DFT results

| formula | system | theory | remark | shift in Hf 4f7/2 binding energy from that of Hf with 4 N nearest neighbours in Hf(NEtMe)4 vapour [eV] |
|---|---|---|---|---|
| hydroxylated m-HfO2(-111) surface with terminal OH, bridging OH and H2O coverages of 2.3, 2.3 and 2.3 nm⁻² | Hf atom (bonded to 4 N, and to O of the surface) of intact adsorbed Hf(NEtMe)4, coverage 0.76 per nm² | HSE06 ΔSCF on r2SCAN+rVV10 geometries | not checked against measurements; at best metastable, as a reacted form is lower; a bond of the surface opens; less sure for a transition metal in a compound | 0.07 |